clean (0001) facet of Co, reaction Hf(NMe2)4 → C8H23HfN4* + H* (by C-H scission; Hf(NMe2)4 = tetrakis(dimethylamido)hafnium) at a full inhibitor layer of acetic acid (bound by AcOH → C2H3O2* + ½ H2; 6.8 per nm²), 1.47 nm² cell, gas at 10 Pa
functional: transition-state theory on r²SCAN+rVV10
remark: not checked against measurements; a product has no bond to the surface, and might desorb; the inhibitors move aside, over an unknown barrier; with estimated vibrations
base-10 logarithm of the reverse rate coefficient in s⁻¹ at 250 °C: 6.5

reaction HfI* → Hf* + I* on Si-terminated HfSi(210) (axes b < c < a)
functional: harmonic transition-state theory on r²SCAN+rVV10//rev-vdW-DF2
remark: the same calculation in rev-vdW-DF2 missed its lab check on barriers
log10 of the forward rate coefficient in s⁻¹ at 200 °C: 0.8
log10 of the forward rate coefficient in s⁻¹ at 300 °C: 3.0
log10 of the forward rate coefficient in s⁻¹ at 400 °C: 4.6
log10 of the site-normalized backward rate constant in s⁻¹ at unit coverages, 300 °C: 13.1

amorphous Al$_{2}$O$_{3}$ with 7.2 OH/nm², reaction O-H* + benzaldehyde → O-(benzaldehyde·H)*, 1.11 nm² cell, gas at 10 Pa
functional: transition-state theory on HSE06-D3(BJ)//r²SCAN+rVV10
remark: r2SCAN+rVV10 missed its lab check on sticking probabilities; a higher saddle may lie on the way; no saddle was found; one patch of a glass that a learned potential made; other bonds change too; the path is probably at a poor site; the product can fall back, so it assumes a further step that takes 1 s; the slab has a lower form
log10 of the net rate per site in s⁻¹ at 150 °C, ignoring competing reactions: -3.6
log10 of the net rate per site in s⁻¹ at 250 °C, ignoring competing reactions: -5.8
log10 of the net rate per site in s⁻¹ at 350 °C, ignoring competing reactions: -7.4
log10 of the net rate per site in s⁻¹ at 450 °C, ignoring competing reactions: -8.5

Cr adatom on a free-standing 1H-MoSe$_{2}$ monolayer containing a single top-layer Se vacancy
functional: HSE06+rVV10 on r²SCAN+rVV10 geometries
remark: the same calculation in r2SCAN+rVV10 missed its lab check
binding energy at the most stable site, relative to the free atom (positive = bound): 3.02 eV
transition-state energy relative to the isolated atom, for passage through the sheet: 0.52 eV
lowest-energy-site energy with respect to an adatom on the pristine monolayer: -1.99 eV
energy difference between the penetration transition state and an adatom on the pristine sheet, positive if the transition state is higher: 1.55 eV

amorphous mixed oxide of indium, gallium and zinc in the atomic proportions 3:1:2, O atom (bonded to 4 In; 3.47 Å from the defect) at an O vacancy holding two H (charge +2; as one H on metal and a hydroxyl; the missing O was bonded to 1 In, 1 Ga and 2 Zn; nearest metals Zn at 1.7 Å, Ga at 2.0 Å, Zn at 2.1 Å, In at 3.0 Å and Ga at 3.4 Å)
functional: r2SCAN meta-GGA
remark: not checked against measurements; a learned potential made the glass; includes a lasting rearrangement of the glass; without the cell's charged background, about 0.2 eV higher per unit of positive charge; with the core hole its sign may differ
ΔE$_{B}$(O 1s, initial state) with respect to the pristine-film O average: 0.62 eV
initial-state chemical shift of the O 1s XPS binding energy from the same atom's defect-free value: 0.32 eV

amorphous mixed oxide of indium, gallium and zinc in the atomic proportions 2:1:1, Zn atom (neighbours O at 1.92, 1.93 and 1.96 Å; H at 1.64 Å; nearest metal Ga at 2.99 Å; 1.64 Å from the defect) at interstitial H (charge -1; as H on metal; nearest metals Zn at 1.6 Å, In at 1.8 Å, In at 3.2 Å, In at 3.4 Å and Ga at 3.5 Å)
functional: LAK on r²SCAN geometries
remark: such values missed their lab check; a learned potential made the glass; usually not the lowest form at this charge; includes a lasting rearrangement of the glass
C_Q (e²qQ/h) of ⁶⁷Zn: 11.3 MHz
η (EFG): 0.77

product complex of the gas-phase ligand exchange Ru(acac)2(CO)2 + Si2H6 → RuH(acac)(CO)2 + CH3C(O)CHC(CH3)OSiH2SiH3, singlet; acac: acetylacetonate
functional: ωB97M-V//ωB97X-D3(BJ)
remark: not checked against measurements
relative enthalpy at 298 K (vs. separated reactants): -29.7 kJ/mol

gas-phase dissociative electron attachment e⁻ + Ti(C5Me5)(OMe)3 → Ti(OMe)3⁻ + C5Me5
functional: r²SCAN-D4//ωB97X-D3(BJ)
remark: not checked against measurements
thermodynamic threshold (T = 0 K): 3.01 eV

rutile tin(IV) oxide [P4$_{2}$/mnm], Sc$_\text{Sn}$ center, charge -1, no free-carrier scattering, 1e20 defects/cm³, averaged over directions
functional: HSE06 (partly with r²SCAN force constants) + T-matrix and Boltzmann transport
remark: the same calculation in r2SCAN missed its lab check on dopants that give free carriers; the defect's scattering is probably a little low
κ$_{L}$ (300 K, defect IFC perturbation only): 44.2 W/(m·K)

gaseous Ir(MeCp)(chd), name: (1,3-cyclohexadiene)(methylcyclopentadienyl)iridium
functional: binary-encounter-Bethe (BEB) theory on Hartree-Fock orbitals with an ωB97M-V threshold
remark: not checked against measurements; Hartree-Fock's electronic state may differ from DFT's
total ionization cross section at an incident electron energy of 50 eV: 31.9 Å²
total ionization cross section at an incident electron energy of 70 eV: 33.6 Å²
total ionization cross section at an incident electron energy of 100 eV: 32.7 Å²
total ionization cross section at an incident electron energy of 200 eV: 25.9 Å²
total ionization cross section at an incident electron energy of 500 eV: 15.2 Å²
total ionization cross section at an incident electron energy of 1000 eV: 9.23 Å²

Ni + Tl system (two neutral atoms in free space), lowest electronic state found, relative to the separate atoms
functional: scalar-relativistic PBE0
remark: not checked against measurements; lacks spin-orbit coupling, which matters here
energy relative to the separated atoms at R = 1.6 Å: 11.86 eV
energy relative to the separated atoms at R = 1.8 Å: 3.909 eV
energy relative to the separated atoms at R = 2 Å: 0.314 eV
energy relative to the separated atoms at R = 2.2 Å: -1.269 eV

gaseous Co2(CO)8
functional: ωB97M-V//PBE0-D3(BJ)
ground-state multiplicity: 1

amorphous mixed oxide of indium, gallium and zinc in the atomic proportions 1:1:2, In atom (bonded to 5 O; 2.87 Å from the defect) at interstitial H (charge -1; as H on metal; nearest metals Zn at 1.7 Å, Zn at 1.7 Å, Zn at 2.7 Å, In at 2.9 Å and Zn at 3.0 Å)
functional: LAK on r²SCAN geometries
remark: such values missed their lab check, which had only other elements; a learned potential made the glass; usually not the lowest form at this charge
nuclear quadrupole interaction constant C_Q(¹¹⁵In): -184 MHz

amorphous mixed oxide of indium, gallium and zinc in the atomic proportions 2:3:1, O atom (bonded to 3 In and 1 Zn at 2.00 to 2.23 Å), defect-free, quenched sample 1
functional: HSE06 on r²SCAN geometries
remark: such values missed their lab check; a learned potential made the glass
¹⁷O NMR quadrupolar coupling parameter C_Q: 2.64 MHz

CCHCHC adsorbed on Ru(10-15)
functional: rev-vdW-DF2
closest C(ads)–Ru(surf) contact: 2.04 angstrom
maximum C-C bond length within the adsorbate: 1.45 angstrom
largest C-H bond length inside the adsorbate: 1.10 angstrom

cubic yttrium(III) oxide, migration of the Ti$_\text{Y}$–V$_\text{Y}$ pair, path: the lowest for long-range travel, charge -2
functional: r2SCAN meta-GGA
remark: not checked against measurements
migration energy barrier: 2.75 eV

formation of the SiHI$_{2}$⁺/F⁻ ion pair in electron collisions with free SiHFI$_{2}$ molecules
functional: r²SCAN-D4//ωB97X-D3(BJ)
remark: not checked against measurements
thermodynamic threshold (T = 0 K): 10.33 eV

molybdenum [Im-3m], jump of one solute In atom into a neighboring Mo vacancy, 2.73 Å jump with fractional vector 0.5, 0.5, 0.5
functional: r²SCAN + a wind-force scattering model
remark: this method missed its lab check; its sign is often wrong in transition metals
K (= Z*$_{w}$·ρ, j ∥ jump direction, negative along the electron flow): 31 μΩ cm

Ir(CH2CHCH2)2(CH2CCH2) adsorbed on Si-terminated IrSi(011) (axes b < a < c)
functional: rev-vdW-DF2
shortest bond from adsorbate Ir to surface Ir: 2.73 angstrom
closest Ir(ads)–Si(surf) contact: 2.85 angstrom
closest C(ads)–Si(surf) contact: 1.92 angstrom
closest C(ads)–Ir(surf) contact: 2.10 angstrom
largest Ir-C bond length inside the adsorbate: 2.16 angstrom
maximum C-C bond length within the adsorbate: 1.55 angstrom

indium gallium zinc oxide [P2/m], (F$_\text{i}$ + H$_\text{i}$) complex, Ga and Zn ordered in rows, charge 0, C1 symmetry, atom: the defect's H, with 1 O as neighbours
functional: r2SCAN meta-GGA
maximum eigenvalue of the atom's 3×3 on-site Hessian block (all other atoms frozen): 46.0 eV/Å²
second-largest eigenvalue of the single-atom Hessian (all other atoms frozen): 3.92 eV/Å²
lowest eigenvalue of the single-atom Hessian (all other atoms frozen): 2.38 eV/Å²
decrease in harmonic zero-point energy on replacing hydrogen with deuterium: 95 meV

amorphous In-Ga-O with In:Ga = 1:2, In atom (neighbours O at 2.12, 2.13, 2.15, 2.16 and 2.22 Å; nearest metal Ga at 3.15 Å; 4.81 Å from the defect) at an O vacancy (charge +1; the missing O was bonded to 2 Ga; nearest metals Ga at 1.7 Å, Ga at 1.9 Å, Ga at 2.6 Å, In at 3.3 Å and In at 3.6 Å)
functional: LAK on r²SCAN geometries
remark: not checked against measurements; a learned potential made the glass; the isotropic part lacks core polarization; this form is never the stable one in HSE06
¹¹⁵In Fermi contact hyperfine coupling: 121 MHz
¹¹⁵In hyperfine coupling tensor principal component (smallest in magnitude): 113 MHz
¹¹⁵In A-tensor principal value (middle by absolute value): 115 MHz
¹¹⁵In hyperfine coupling tensor principal component (largest in magnitude): 134 MHz

homogeneous gas reaction Al(C$_{2}$H$_{5}$)$_{3}$ + OH → Al(CH$_{3}$CH)(C$_{2}$H$_{5}$)$_{2}$ + H$_{2}$O (abstraction route)
functional: transition-state theory with Eckart tunneling on r²SCAN-D4//ωB97X-D3(BJ)
remark: in ωB97M-V at 300 °C it's limited by collisions, so only an upper bound; overstated, as the saddle lies below the reactants; the pair may be trapped as a complex
log₁₀ of the rate coefficient in cm³ molecule⁻¹ s⁻¹ at 100 °C in the high-pressure limit: -9.2
log₁₀ of the rate coefficient in cm³ molecule⁻¹ s⁻¹ at 200 °C in the high-pressure limit: -9.2
log₁₀ of the rate coefficient in cm³ molecule⁻¹ s⁻¹ at 300 °C in the high-pressure limit: -9.1
log₁₀ of the rate coefficient in cm³ molecule⁻¹ s⁻¹ at 400 °C in the high-pressure limit: -9.1

third transition state in the aqueous cleavage of the Si-Si bond of Si(SiH3)2(OH)-SiH3 (a cluster model of silicon) by HF, 6 further explicit waters, etchant at 1 mol/L, associative path; at this point: H transfer
functional: B3LYP-D4/C-PCM
distance between the central Si and the leaving Si: 4.081 angstrom
magnitude of the unstable-mode frequency: 549 cm-1

α-cristobalite SiO$_{2}$(101) surface with 4.9 NH$_{2}$ groups per nm², reaction N-H* + SiMe3(NMe2) → N-SiMe3* + HNMe2 (SiMe3(NMe2) = (dimethylamino)trimethylsilane), 1.63 nm² cell, gas at 10 Pa
functional: transition-state theory on optB88-vdW//r²SCAN+rVV10
remark: r2SCAN+rVV10 missed its lab check on sticking probabilities; the slab has a lower form; the surface is metastable, as it has a lower form
E$_{a}$(from adsorbed state, 250 °C) in the Arrhenius rate law: 1.28 eV
log10 of the forward rate constant from the adsorbed state (s⁻¹) at 250 °C: -1.9
base-10 logarithm of the reverse rate coefficient in s⁻¹ at 250 °C: -3.6
log10 of the reactive uptake coefficient at 250 °C: -12.2

subsurface interstitial Si under the Al/Sc-terminated Al3Sc(111) surface, 1.1 Si atoms/nm², most stable site up to 2.15 Å deep
functional: rev-vdW-DF2
remark: metastable, as a structure with a displaced host atom lies lower
Si height above the topmost atoms of the clean surface: -0.41 angstrom
Si–Al nearest-neighbour distance: 2.55 angstrom
Si–Sc nearest-neighbour distance: 3.06 angstrom
q$_{Bader}$(Si): -1.63 e

clean (110) facet of W, Hf(NO3)4 adsorbed on a full inhibitor layer of (dimethylamino)trimethylsilane (bound by SiMe3(NMe2) → SiC5H14N* + ½ H2; 2.0 per nm²), 1.48 nm² cell
functional: transition-state theory on rev-vdW-DF2//r²SCAN+rVV10
remark: not checked against measurements; the adsorbed precursor is ionized, so this holds only at about one per cell; with estimated vibrations
Arrhenius activation energy of molecular desorption at 250 °C: 0.94 eV
base-10 logarithm of the rate constant for desorption of the intact molecule in s⁻¹ at 150 °C: 6.4
base-10 logarithm of the rate constant for desorption of the intact molecule in s⁻¹ at 250 °C: 8.6
base-10 logarithm of the rate constant for desorption of the intact molecule in s⁻¹ at 350 °C: 10.0

otherwise H-covered 4H-SiC(11-20), reaction C2H5* → H* + C2H4(g) (β-hydride elimination; the group's β H atom goes to the Si atom that bore the alkyl) at two bonded surface atoms (Si-C2H5 and C-H), 1.07 nm² cell
functional: HSE06-D3(BJ)//r²SCAN+rVV10
remark: not checked against measurements
reaction energy to the separated products: 1.64 eV
surface reaction energy excluding product desorption: 1.39 eV
E$_{des}$ of the gaseous product: 0.25 eV

carbon [Fd-3m], recoiling C atom, bonded to 4 C, 184-atom cell at 0 K, kicked along [0.69 1 -0.38], 54° from pointing at a bonded neighbour, on a line that passes 0.8 Å from the C atom 4.3 Å ahead, one trajectory after a recoil of 46.9 eV
functional: RPBE on r²SCAN geometries
remark: not checked against measurements; run without spin, though a magnetic state lies lower
stored energy of the relaxed damage: 18.48 eV

W(CO)$_{4}$ → W(CO)$_{3}$ + CO (gas phase)
functional: PBE0-D3(BJ)//ωB97X-D3(BJ)
remark: not checked against measurements
bond strength (BDE, 0 K): 2.04 eV

Mn–O$_{2}$CH bond cleavage in gas-phase Mn(O$_{2}$CH)
functional: ωB97M-V//ωB97X-D3(BJ)
remark: not checked against measurements
bond strength (BDE, 0 K): 3.62 eV

gaseous Ti(NHMe)(OMe)3, name: trimethoxo(methylamido)titanium
functional: binary-encounter-Bethe (BEB) theory on Hartree-Fock orbitals with an ωB97M-V threshold
remark: not checked against measurements; Hartree-Fock's electronic state may differ from DFT's
total ionization cross section at an incident electron energy of 10 eV: 0.249 Å²
total ionization cross section at an incident electron energy of 12 eV: 0.612 Å²
total ionization cross section at an incident electron energy of 15 eV: 2.21 Å²
total ionization cross section at an incident electron energy of 20 eV: 6.18 Å²
total ionization cross section at an incident electron energy of 30 eV: 12.9 Å²
total ionization cross section at an incident electron energy of 50 eV: 19.0 Å²

dissociation of SF$_{2}$Cl into SFCl and F in the gas phase
functional: B2GP-PLYP-D3(BJ)//ωB97X-D3(BJ)
remark: not checked against measurements
bond strength (BDE, 0 K): 2.08 eV